monoclinic ZrO₂, space group P21/c, doped with lead (9.38% of cation sites) and containing 4.69% compensating oxygen vacancies, stress-free, one quasi-random Zr29Pb3O61 cell by r²SCAN+rVV10 => average Born effective charge of Pb 3.35 e, average Born effective charge of Zr 5.32 e, average Born effective charge of O -2.69 e